Relaxed structures from a DFT study of the O vacancy at the threading mixed (a+c) dislocation in ZnO (P63mc)

They can include metastable forms and reference structures, such as a clean host or a free molecule. Learned potentials proposed many of the starting structures, and made any amorphous part.

The defect in the dipole's cell (O335Zn336), relaxed in r2SCAN:
671
Lattice="19.4025 -19.5811 2.2742 19.1206 19.5811 -3.3933 0 0 10.4225" pbc="T T T"
O 17.098 12.107 -2.017
O 23.544 12.121 -1.992
O 15.596 14.997 -1.96
O 21.85 9.323 -1.916
O 20.341 12.049 -1.881
Zn 28.355 7.479 -1.761
O 18.892 14.896 -1.822
O 22.125 14.908 -1.814
Zn 13.83 10.289 -1.661
Zn 26.713 10.243 -1.607
O 17.653 17.71 -1.608
O 20.868 17.704 -1.605
Zn 15.419 7.361 -1.515
Zn 15.462 13.076 -1.468
Zn 26.882 4.741 -1.357
Zn 25.147 7.486 -1.423
Zn 17.037 10.217 -1.416
Zn 23.499 10.261 -1.375
Zn 25.173 13.051 -1.403
Zn 18.702 7.431 -1.302
Zn 21.941 7.464 -1.268
Zn 18.712 13.002 -1.293
Zn 21.953 13.026 -1.27
Zn 17.253 15.811 -1.181
Zn 20.516 4.67 -1.102
Zn 23.734 4.69 -1.137
Zn 20.282 10.225 -1.092
Zn 20.511 15.814 -1.126
Zn 35.745 0.895 -0.975
Zn 32.541 1.282 -0.951
Zn 28.882 2.094 -1.024
Zn 25.751 1.918 -0.902
Zn 19.27 18.61 -0.891
Zn 19.358 1.906 -0.818
Zn 22.559 1.903 -0.829
Zn 30.66 -0.535 -0.74
O 32.905 4.764 -0.66
Zn 21.329 -0.89 -0.484
Zn 24.528 -0.888 -0.513
Zn 27.699 -0.837 -0.526
O 8.453 1.94 -0.515
O 11.653 1.889 -0.531
Zn 34.593 3.75 -0.43
O 7.223 4.707 -0.287
Zn 26.583 -3.666 -0.167
Zn 13.011 0.561 -0.217
O 31.696 -4.401 -0.132
O 10.555 4.628 -0.125
O 9.035 7.481 -0.083
Zn 29.872 -3.543 0.029
Zn 3.65 0.91 0.029
Zn 6.848 0.926 0.012
Zn 10.029 0.875 0
O 29.869 4.768 0.031
O 10.711 10.322 0.058
Zn 28.386 -6.429 0.155
Zn 17.029 -3.747 0.153
Zn 5.589 3.731 0.245
O 12.315 7.392 0.169
O 28.254 7.53 0.204
Zn 8.838 3.713 0.306
O 13.903 10.306 0.337
Zn 31.571 3.985 0.434
O 13.963 4.414 0.354
Zn 7.369 6.542 0.435
O 26.622 10.287 0.363
Zn 31.621 -6.323 0.466
Zn 12.132 3.576 0.516
O 15.486 7.373 0.483
O 25.1 7.493 0.544
O 15.523 13.106 0.524
O 12.334 -4.744 0.64
O 26.845 4.715 0.609
Zn 10.603 6.473 0.603
Zn 29.928 6.629 0.626
O 17.131 10.223 0.574
O 23.404 10.273 0.599
O 25.1 13.103 0.572
Zn 15.578 -6.59 0.69
O 33.829 -1.729 0.675
O 18.743 7.474 0.685
O 21.919 7.523 0.709
O 18.767 12.992 0.692
O 21.883 13.026 0.706
O 10.733 -7.503 0.806
O 17.261 4.584 0.782
O 23.732 4.679 0.839
Zn 12.255 9.287 0.794
Zn 28.303 9.382 0.819
O 17.289 15.85 0.809
Zn 33.329 -3.646 0.872
O 28.96 1.975 0.949
O 20.535 4.645 0.885
Zn 13.839 6.336 0.936
O 20.492 15.863 0.856
Zn 14.04 -3.956 1.048
O 35.759 0.988 1.011
O 32.572 1.349 1.021
Zn 13.808 12.2 0.96
O 25.789 1.865 1.082
Zn 26.755 6.605 1.089
Zn 15.452 9.274 1.073
Zn 25.062 9.357 1.135
O 19.239 18.672 1.088
O 7.582 -7.477 1.192
Zn 12.414 -6.606 1.225
O 9.292 -4.697 1.216
O 30.616 -0.562 1.212
O 16.173 1.734 1.187
O 19.381 1.842 1.169
O 22.588 1.857 1.155
Zn 28.483 3.848 1.17
Zn 18.856 9.407 1.184
Zn 21.699 9.439 1.204
Zn 20.331 11.892 1.239
Zn 17.078 12.097 1.215
Zn 15.569 14.946 1.248
Zn 17.105 6.516 1.258
Zn 23.543 6.58 1.328
Zn 23.545 12.121 1.259
Zn 10.804 -9.356 1.408
O 27.718 -0.919 1.446
Zn 35.494 -0.937 1.407
Zn 15.597 3.644 1.359
Zn 20.346 6.543 1.385
Zn 18.894 14.835 1.401
Zn 22.098 14.861 1.417
O 6.192 -4.644 1.475
O 11.333 -1.954 1.519
O 21.349 -0.957 1.5
O 24.556 -0.951 1.468
Zn 25.354 3.754 1.48
O 34.525 3.874 1.527
O 14.931 -1.363 1.563
O 18.127 -1.016 1.564
Zn 32.499 -0.637 1.582
Zn 18.905 3.739 1.558
Zn 22.16 3.747 1.585
Zn 17.645 17.637 1.614
Zn 20.849 17.658 1.622
Zn 9.242 -6.583 1.708
O 8.164 -1.831 1.66
O 12.969 0.59 1.738
Zn 10.941 -3.842 1.767
O 23.359 -3.749 1.786
O 26.628 -3.744 1.825
O 4.957 -1.847 1.755
Zn 27.45 1.011 1.789
Zn 30.694 1.502 1.79
Zn 34.231 1.955 1.816
O 20.137 -3.758 1.867
Zn 17.828 0.912 1.93
Zn 21.001 0.952 1.901
Zn 24.214 0.958 1.864
O 20.136 -14.895 2.043
O 23.357 -14.885 1.961
O 21.906 -6.546 2.039
O 25.153 -6.534 2.01
O 29.963 -3.646 2.034
O 10.047 0.948 1.972
O 3.672 0.952 2.011
O 6.876 0.975 1.992
O 21.9 -12.117 2.119
O 25.151 -12.095 2.086
O 23.573 -9.325 2.105
O 26.842 -9.297 2.145
O 28.429 -6.472 2.143
O 16.966 -3.881 2.115
Zn 7.815 -3.721 2.092
Zn 14.854 0.645 2.107
O 20.341 -9.344 2.218
O 18.692 -6.593 2.234
Zn 4.617 -3.734 2.235
Zn 22.97 -1.848 2.213
Zn 26.17 -1.837 2.209
Zn 29.398 -1.718 2.174
O 5.612 3.776 2.23
Zn 19.845 -18.701 2.346
O 16.977 -14.837 2.256
O 18.69 -12.098 2.298
Zn 19.772 -1.855 2.277
Zn 13.056 -1.457 2.339
Zn 9.825 -0.978 2.346
O 31.378 3.675 2.28
O 8.879 3.778 2.297
Zn 16.589 -1.97 2.378
Zn 6.581 -0.929 2.431
O 7.39 6.58 2.419
Zn 21.768 -15.883 2.549
O 17.11 -9.336 2.495
O 31.688 -6.326 2.471
Zn 21.772 -4.643 2.53
Zn 24.993 -4.625 2.499
Zn 3.357 -0.945 2.479
O 12.212 3.676 2.52
O 15.481 -12.084 2.638
Zn 28.288 -4.543 2.618
Zn 33.053 4.639 2.597
O 10.642 6.507 2.592
O 29.849 6.527 2.594
Zn 18.581 -15.908 2.675
Zn 23.539 -13.057 2.681
Zn 25.208 -10.231 2.736
Zn 23.542 -7.441 2.68
Zn 26.786 -7.401 2.717
O 15.485 -6.55 2.656
Zn 18.633 -4.693 2.713
Zn 11.73 1.742 2.687
Zn 2.073 1.847 2.736
Zn 5.28 1.879 2.706
Zn 8.489 1.871 2.716
Zn 20.324 -13.08 2.783
Zn 21.984 -10.266 2.779
Zn 28.451 -10.222 2.836
Zn 20.352 -7.471 2.801
O 12.284 9.289 2.79
O 28.248 9.317 2.786
O 13.909 -9.314 2.915
Zn 30.037 -7.351 2.916
O 13.843 -3.673 2.896
O 33.412 -3.578 2.881
Zn 7.239 4.676 2.937
O 13.886 6.33 2.941
Zn 17.15 -13.046 3.038
Zn 18.78 -10.259 2.973
Zn 31.593 -4.402 3.048
O 13.857 12.199 2.961
O 12.304 -12.056 3.118
Zn 17.163 -7.472 3.096
O 28.354 3.7 3.14
Zn 10.536 4.583 3.085
O 26.689 6.521 3.059
Zn 9.009 7.475 3.135
O 15.454 9.254 3.068
O 25.062 9.317 3.104
O 12.323 -6.514 3.195
Zn 15.505 -4.66 3.202
O 17.12 6.448 3.248
O 18.698 9.298 3.176
O 21.867 9.315 3.19
O 17.099 12.111 3.204
O 20.341 12.082 3.229
O 23.544 12.123 3.229
Zn 15.587 -10.25 3.323
Zn 30.045 4.697 3.278
O 23.523 6.494 3.302
Zn 10.66 10.331 3.27
O 15.595 14.998 3.251
O 10.712 -9.289 3.376
O 35.47 -0.878 3.386
O 15.653 3.557 3.366
O 20.338 6.489 3.364
Zn 12.246 7.381 3.375
Zn 28.355 7.481 3.448
O 18.893 14.904 3.39
O 22.125 14.912 3.396
Zn 13.986 -12.996 3.483
O 32.427 -0.601 3.546
O 18.909 3.664 3.548
O 25.282 3.657 3.456
Zn 13.846 4.408 3.532
Zn 13.827 10.291 3.547
Zn 13.999 -7.472 3.56
O 22.121 3.667 3.566
Zn 26.716 10.246 3.6
O 17.654 17.713 3.601
O 20.869 17.706 3.606
O 9.15 -6.509 3.677
O 10.799 -3.707 3.732
Zn 15.416 7.361 3.697
Zn 15.462 13.077 3.747
Zn 12.394 -10.218 3.775
O 24.143 0.868 3.846
O 27.359 0.905 3.778
O 30.612 1.341 3.761
O 34.229 2.076 3.791
Zn 25.148 7.486 3.791
Zn 17.047 10.207 3.77
Zn 23.484 10.25 3.811
Zn 25.174 13.052 3.813
Zn 12.505 -4.679 3.889
Zn 33.82 -1.864 3.885
O 17.784 0.836 3.908
O 20.952 0.87 3.881
Zn 26.882 4.741 3.853
Zn 18.698 7.451 3.893
Zn 21.943 7.488 3.923
Zn 20.278 10.232 3.908
Zn 18.729 13.001 3.904
Zn 21.935 13.023 3.922
Zn 17.218 4.618 3.986
Zn 17.252 15.813 4.026
Zn 10.829 -7.455 4.052
O 7.722 -3.643 4.065
O 14.774 0.586 4.069
Zn 20.516 4.676 4.112
Zn 23.732 4.692 4.069
Zn 20.512 15.817 4.087
O 4.55 -3.684 4.213
O 22.921 -1.92 4.193
O 26.128 -1.916 4.188
O 29.313 -1.873 4.164
Zn 35.748 0.886 4.235
Zn 28.884 2.093 4.186
O 19.859 -18.649 4.329
O 19.719 -1.931 4.256
O 12.965 -1.32 4.303
O 9.732 -0.886 4.334
Zn 32.543 1.279 4.259
Zn 25.75 1.919 4.308
Zn 19.27 18.611 4.318
Zn 7.616 -7.463 4.436
O 16.589 -2.098 4.355
O 6.505 -0.858 4.412
Zn 16.154 1.861 4.396
Zn 19.359 1.908 4.392
Zn 22.558 1.906 4.383
O 21.776 -15.838 4.53
Zn 9.322 -4.724 4.462
O 21.712 -4.689 4.506
O 24.964 -4.666 4.483
O 3.307 -0.884 4.459
Zn 30.661 -0.536 4.471
O 28.294 -4.593 4.617
O 32.907 4.76 4.551
O 18.569 -15.843 4.651
O 23.54 -13.023 4.66
O 25.21 -10.215 4.717
O 23.518 -7.45 4.658
O 26.797 -7.409 4.705
O 18.536 -4.755 4.68
Zn 6.184 -4.667 4.715
Zn 21.329 -0.888 4.726
Zn 24.528 -0.887 4.698
Zn 27.699 -0.836 4.685
O 2.026 1.902 4.715
O 5.236 1.933 4.685
O 8.451 1.937 4.696
O 11.651 1.887 4.679
O 20.304 -13.042 4.758
O 21.959 -10.25 4.754
O 28.476 -10.207 4.826
O 20.292 -7.485 4.771
Zn 11.252 -2.075 4.758
Zn 14.896 -1.291 4.792
Zn 18.11 -0.909 4.785
Zn 34.595 3.745 4.78
O 18.728 -10.251 4.942
O 30.088 -7.354 4.917
Zn 8.124 -1.883 4.889
O 7.222 4.705 4.925
O 17.099 -13.005 5.004
Zn 23.338 -3.684 5.013
Zn 26.583 -3.665 5.044
Zn 4.926 -1.891 4.981
Zn 13.01 0.561 4.995
Zn 18.282 -17.745 5.097
O 17.073 -7.511 5.064
O 31.695 -4.399 5.078
Zn 20.139 -3.679 5.099
O 10.553 4.626 5.086
O 9.032 7.48 5.128
Zn 23.396 -14.917 5.194
Zn 25.137 -6.483 5.24
O 15.348 -4.774 5.156
Zn 29.871 -3.542 5.239
Zn 3.65 0.905 5.24
Zn 6.847 0.922 5.223
Zn 10.028 0.873 5.211
O 29.874 4.764 5.243
Zn 20.2 -14.935 5.281
Zn 25.158 -12.097 5.315
O 15.507 -10.273 5.29
Zn 23.582 -9.298 5.338
Zn 21.915 -6.492 5.273
O 10.701 10.323 5.268
O 13.888 -13.05 5.448
Zn 21.939 -12.121 5.357
Zn 26.822 -9.275 5.369
Zn 28.386 -6.428 5.366
Zn 17.029 -3.745 5.364
O 12.31 7.391 5.379
O 28.262 7.529 5.414
Zn 17.076 -14.898 5.502
Zn 18.761 -12.115 5.541
Zn 20.381 -9.32 5.458
O 13.893 -7.522 5.526
Zn 18.733 -6.539 5.477
Zn 5.588 3.728 5.456
Zn 8.836 3.711 5.518
O 13.877 10.311 5.545
Zn 31.575 3.978 5.646
O 13.959 4.409 5.564
Zn 7.367 6.541 5.646
O 26.65 10.293 5.57
O 12.311 -10.271 5.742
Zn 17.182 -9.348 5.738
Zn 31.621 -6.321 5.676
Zn 12.128 3.574 5.727
O 15.474 7.368 5.697
O 15.509 13.113 5.738
O 26.849 4.711 5.82
Zn 10.599 6.471 5.814
Zn 29.935 6.625 5.836
O 25.112 7.488 5.759
O 17.076 10.227 5.766
O 23.457 10.276 5.791
O 25.113 13.109 5.787
Zn 15.574 -12.136 5.882
Zn 15.577 -6.587 5.901
O 12.338 -4.74 5.852
O 33.829 -1.728 5.887
O 18.721 7.431 5.886
O 21.943 7.469 5.906
O 20.278 10.245 5.865
O 18.735 13.04 5.893
O 21.911 13.067 5.906
O 10.735 -7.5 6.018
O 17.253 4.561 5.99
O 23.74 4.654 6.046
Zn 12.24 9.285 6.005
Zn 28.322 9.38 6.031
O 17.269 15.875 6.017
Zn 33.329 -3.644 6.083
O 20.533 4.63 6.098
Zn 13.829 6.331 6.148
O 20.491 15.875 6.071
Zn 14 -9.363 6.158
O 35.759 0.989 6.221
O 32.571 1.351 6.232
O 28.961 1.972 6.16
Zn 13.8 12.202 6.172
Zn 14.042 -3.947 6.26
O 25.791 1.858 6.293
Zn 26.767 6.6 6.301
Zn 15.413 9.273 6.278
Zn 25.104 9.357 6.339
O 19.236 18.679 6.299
Zn 12.412 -12.117 6.362
O 7.582 -7.473 6.401
Zn 12.415 -6.603 6.436
O 9.293 -4.695 6.426
O 30.617 -0.563 6.423
O 16.17 1.725 6.399
O 19.379 1.835 6.38
O 22.587 1.85 6.367
Zn 28.488 3.846 6.38
Zn 17.071 12.1 6.41
Zn 17.084 6.484 6.464
Zn 23.567 6.547 6.535
Zn 18.67 9.311 6.507
Zn 21.89 9.336 6.531
Zn 23.552 12.124 6.455
Zn 15.562 14.951 6.459
Zn 10.807 -9.354 6.617
Zn 35.495 -0.936 6.618
Zn 15.587 3.633 6.571
Zn 20.344 6.534 6.583
Zn 20.331 12.083 6.56
Zn 18.873 14.874 6.609
Zn 22.113 14.892 6.627
O 6.194 -4.644 6.686
O 11.332 -1.954 6.729
O 21.348 -0.961 6.711
O 24.555 -0.954 6.679
O 27.718 -0.921 6.657
Zn 25.363 3.744 6.694
O 34.525 3.874 6.738
O 14.928 -1.37 6.772
O 18.125 -1.02 6.775
Zn 32.5 -0.637 6.793
Zn 18.901 3.73 6.771
Zn 22.16 3.739 6.796
Zn 17.638 17.654 6.828
Zn 20.847 17.67 6.835
Zn 9.242 -6.581 6.918
O 8.164 -1.83 6.87
Zn 10.941 -3.842 6.977
O 23.359 -3.75 6.998
O 26.627 -3.745 7.036
O 4.958 -1.846 6.963
O 12.968 0.588 6.95
Zn 27.453 1.008 7.001
Zn 30.694 1.5 7.002
Zn 34.231 1.955 7.027
O 18.231 -17.68 7.073
O 20.137 -3.76 7.078
Zn 17.826 0.907 7.142
Zn 20.999 0.947 7.112
Zn 24.214 0.955 7.075
O 23.356 -14.886 7.172
O 21.906 -6.546 7.25
O 25.151 -6.534 7.221
O 29.961 -3.646 7.244
O 10.047 0.949 7.184
O 3.672 0.952 7.223
O 6.876 0.976 7.203
O 20.136 -14.897 7.254
O 21.9 -12.118 7.331
O 25.149 -12.096 7.297
O 23.572 -9.325 7.316
O 16.966 -3.883 7.326
Zn 7.816 -3.72 7.303
Zn 14.853 0.638 7.32
O 20.341 -9.345 7.429
O 26.838 -9.297 7.355
O 18.692 -6.594 7.445
O 28.426 -6.471 7.354
Zn 4.617 -3.734 7.442
Zn 22.969 -1.85 7.424
Zn 26.17 -1.838 7.42
Zn 29.399 -1.719 7.386
O 5.612 3.777 7.441
O 16.979 -14.84 7.468
O 18.691 -12.099 7.509
Zn 19.77 -1.857 7.489
O 31.378 3.675 7.493
O 8.88 3.778 7.509
Zn 19.847 -18.708 7.557
Zn 16.587 -1.972 7.59
Zn 13.053 -1.458 7.552
Zn 9.825 -0.977 7.557
Zn 6.58 -0.929 7.641
O 7.39 6.58 7.63
O 17.112 -9.337 7.706
O 31.682 -6.323 7.681
Zn 21.772 -4.644 7.742
Zn 24.993 -4.626 7.711
Zn 3.359 -0.945 7.689
O 12.213 3.677 7.732
Zn 21.768 -15.886 7.76
O 15.482 -12.086 7.849
Zn 28.286 -4.543 7.829
Zn 33.054 4.639 7.808
O 10.643 6.507 7.803
O 29.848 6.526 7.805
Zn 18.582 -15.912 7.886
Zn 23.538 -13.059 7.893
Zn 25.206 -10.233 7.947
Zn 23.541 -7.441 7.891
Zn 26.784 -7.401 7.928
O 15.486 -6.552 7.866
Zn 18.633 -4.694 7.924
Zn 11.73 1.742 7.898
Zn 2.073 1.847 7.947
Zn 5.28 1.879 7.917
Zn 8.489 1.871 7.927
Zn 20.325 -13.082 7.994
Zn 21.984 -10.267 7.99
Zn 28.445 -10.223 8.048
Zn 20.352 -7.472 8.012
O 12.286 9.288 8.003
O 28.245 9.315 8
O 13.914 -9.315 8.125
Zn 30.033 -7.351 8.127
O 13.844 -3.673 8.111
O 33.405 -3.573 8.092
Zn 7.239 4.676 8.149
Zn 17.151 -13.049 8.249
Zn 18.781 -10.261 8.184
O 13.887 6.33 8.152
O 13.856 12.196 8.175
O 12.309 -12.057 8.329
Zn 17.164 -7.474 8.307
Zn 31.589 -4.4 8.259
Zn 10.536 4.583 8.297
O 26.688 6.52 8.271
Zn 9.01 7.475 8.346
O 15.461 9.255 8.278
O 25.056 9.317 8.312
O 12.327 -6.513 8.405
Zn 15.504 -4.663 8.413
O 28.353 3.7 8.35
Zn 15.59 -10.252 8.534
Zn 30.045 4.696 8.49
O 17.123 6.447 8.456
O 23.521 6.491 8.513
O 18.719 9.308 8.492
Zn 10.662 10.33 8.483
O 10.724 -9.288 8.585
O 35.463 -0.867 8.597
O 15.653 3.556 8.579
O 20.339 6.482 8.565
Zn 12.247 7.38 8.588
Zn 13.988 -13 8.694
O 25.282 3.656 8.67
Zn 13.846 4.408 8.746
Zn 14.001 -7.473 8.771
O 32.426 -0.597 8.757
O 18.906 3.661 8.761
O 22.123 3.666 8.778
O 9.157 -6.506 8.888
O 10.802 -3.705 8.943
Zn 12.401 -10.22 8.987
O 27.359 0.904 8.99
O 30.61 1.342 8.973
O 34.225 2.082 9.003
Zn 12.506 -4.679 9.1
Zn 33.818 -1.86 9.096
O 17.784 0.834 9.12
O 20.952 0.868 9.093
O 24.143 0.867 9.057
Zn 17.216 4.617 9.202
Zn 10.833 -7.455 9.263
O 7.728 -3.639 9.276
O 14.775 0.584 9.281
O 4.564 -3.668 9.421
O 22.921 -1.921 9.404
O 26.128 -1.917 9.4
O 29.314 -1.874 9.376
O 19.859 -18.648 9.54
O 19.719 -1.933 9.467
O 12.966 -1.32 9.516
O 9.734 -0.884 9.545
Zn 7.626 -7.46 9.649
O 16.588 -2.1 9.567
O 6.51 -0.852 9.623
Zn 16.154 1.861 9.607
O 21.776 -15.838 9.741
Zn 9.326 -4.722 9.674
O 21.713 -4.69 9.717
O 24.964 -4.667 9.695
O 3.308 -0.879 9.67
O 28.295 -4.593 9.829
O 18.569 -15.842 9.862
O 23.54 -13.022 9.872
O 25.21 -10.215 9.929
O 23.518 -7.45 9.869
O 26.797 -7.41 9.916
O 18.536 -4.756 9.892
Zn 6.19 -4.662 9.926
O 2.026 1.905 9.926
O 5.237 1.936 9.897
O 20.304 -13.042 9.969
O 21.959 -10.25 9.965
O 28.478 -10.208 10.038
O 20.292 -7.486 9.982
Zn 11.252 -2.075 9.97
Zn 14.896 -1.293 10.006
Zn 18.11 -0.911 9.997
O 30.089 -7.355 10.129
Zn 8.127 -1.88 10.1
O 17.099 -13.005 10.216
O 18.728 -10.251 10.153
Zn 23.338 -3.685 10.224
Zn 4.931 -1.88 10.195
Zn 18.282 -17.745 10.307
O 17.073 -7.512 10.275
Zn 20.139 -3.68 10.31
Zn 23.396 -14.917 10.405
O 15.348 -4.777 10.368
Zn 20.2 -14.935 10.492
Zn 25.158 -12.097 10.527
O 15.506 -10.274 10.501
Zn 23.583 -9.299 10.55
Zn 21.915 -6.493 10.485
Zn 25.137 -6.483 10.451
Zn 21.939 -12.121 10.568
Zn 26.823 -9.275 10.581
Zn 17.076 -14.898 10.713
O 13.888 -13.05 10.659
Zn 20.381 -9.321 10.67
O 13.893 -7.523 10.737
Zn 18.733 -6.54 10.689
Zn 18.761 -12.116 10.752
Zn 17.181 -9.349 10.949
O 12.309 -10.272 10.954
Zn 15.574 -12.136 11.093
Zn 13.998 -9.365 11.37
Zn 12.412 -12.118 11.574
O 18.229 -17.676 12.285
